Simulation summary

formula, space group, system, theory, remark, core-level Te 3d binding-energy shift (relative to the perfect crystal) [eV]
zinc-blende CdTe, F-43m, "P on Te's site next to interstitial H, charge 0, atom: Te with 4 Cd at 2.77 to 2.87 Å, 3.9 Å from the defect", HSE06 ΔSCF on r2SCAN geometries, "such values missed their lab check, which had only other elements", 0.15